Calculations on Ac1 B3 C3 (Pm-3n) with HSEsol yield a calculated band gap of 1.72 eV.
With DD-r²SCANH with spin-orbit coupling, we obtain for Sc1 Se3 Y1 (Fddd) a calculated band gap of 1.64 eV.
With DFT (r2SCAN), we obtain for C3 Nb1 W2 (P-62m) a calculated band gap of 0.00 eV.
With hybrid DFT (HSE06), we obtain for Bi11 Co2 Er9 Ni6 Zr2 (C2) (remark: 4f levels left out) a calculated band gap of 0.00 eV.